Task: estimate the DFT-HSE06 result for Ga2Y (space group Cmcm, #63) (on the lattice of ScGa2).
Answer: DOS near EF (about ±0.2 eV) 0.403 states/eV per atom

Q: What does DFT-PBEsol give for Sn2Au2LaBa (space group P-3m1, #164) (+0.5% uniaxial strain along [0001])?
A: The DOS near EF (about ±0.2 eV) is 0.449 states/eV per atom, the energy relative to the unstrained structure is 0.031 meV/atom and the uniaxial stress σ (positive in tension) is 0.186 GPa.